Computed values

With r2SCAN meta-GGA, we obtain for LiScTe2 (P-3m1, no. 164) a lattice constant a of 4.148 Å, a lattice constant c of 6.986 Å, a density of 4.899 g/cm³, a mean distance to the nearest neighbour of 2.951 Å and a mean distance from Sc to its 6 nearest neighbours of 2.937 Å.

In experiments on unstrained KNbO3 (perovskite type), the density is 4.62 g/cm³ (X-ray cell volume). With r2SCAN meta-GGA, we obtain for rhombohedral KNbO3 (R3m) (-2% biaxial strain in the (0001) plane) a lattice constant a of 5.567 Å, a lattice constant c of 7.070 Å, a density of 4.726 g/cm³, a mean distance to the nearest neighbour of 2.067 Å, a shortest distance from O to its first shell of neighbours of 1.893 Å and a longest distance from O to its first shell of neighbours of 2.104 Å.

With r2SCAN meta-GGA, we obtain for Be2SSe (I-42d) (at 12 GPa) a lattice constant a of 4.833 Å, a lattice constant c of 9.662 Å, a density of 3.798 g/cm³, a mean distance to the nearest neighbour of 2.068 Å, a shortest distance from Be to its first shell of neighbours of 2.042 Å and a longest distance from Be to its first shell of neighbours of 2.146 Å.

With OFR2, we obtain for MnPd2PtO6 (Cmmm, no. 65) a volume of 11 Å³ per atom.

With r2SCAN meta-GGA, we obtain for KLi2SbSe4 (I-42m, no. 121) a lattice constant a of 7.063 Å, a lattice constant c of 8.837 Å, a density of 3.696 g/cm³, a mean distance to the nearest neighbour of 2.631 Å and a mean distance from Se to its 3 nearest neighbours of 2.600 Å.

With MACE-MPA-0 (machine-learned potential), we obtain for Ga4As3Sb (R3m, no. 160) a lowest optical phonon at the zone centre (negative if imaginary) of 39.15 cm⁻¹.

With WC, we obtain for NiRu (Pm-3m) (on the lattice of NiMn) a density of states within about 0.2 eV of the Fermi level of 1.253 states/eV per atom, a mean Fermi velocity of 3.965 10⁵ m/s and a largest spin moment on one atom of 0.000 μB.

Calculations on RuIr3 (Pmmm, no. 47) with DFT-LDA yield a formation energy of 0.0 eV per atom.

Calculations on FeIn (P6/mmm, no. 191) with HISS yield a lowest optical phonon at the zone centre (negative if imaginary) of 21.37 cm⁻¹.

Calculations on Zr2AgAs4 (P-4m2) with HSE06 hybrid DFT yield a lowest optical phonon at the zone centre (negative if imaginary) of 62.21 cm⁻¹.

With LDA+SOC, we obtain for HfMoSi2C4 (P3m1, no. 156) (biaxially strained by +1% in the (0001) plane) (remark: doubtful: the average over energy may be far from the value at the Fermi level itself, and can even change the other way) a density of states within about 0.2 eV of the Fermi level of 0.340 states/eV per atom.

Calculations on RbKZn2Sb2 (P-3m1, no. 164) with PET-OMat-S (machine-learned potential) yield a bulk modulus of 23 GPa.

With r2SCAN meta-GGA, we obtain for Pb6SSe5 (C2/m, no. 12) (biaxially strained by +1% in the (100) plane) an energy relative to the unstrained cell of 1.320 meV/atom and a mean in-plane stress, positive in tension of 0.730 GPa.

Calculations on Si4C3Ge (I-42m, no. 121) (under uniaxial strain of +1% in the [110] direction) with HSE06 hybrid DFT yield a mean transverse strain of -0.175 %.

With MACE-MPA-0+D3(BJ) (machine-learned potential), we obtain for NaLa2TaS4O2 (P1, no. 1) (remark: doubtful) a formation energy of -2.3 eV per atom.

With DFT (PBEsol), we obtain for Li4Be4AsP3 (Imm2, no. 44) a formation energy of -0.5 eV per atom.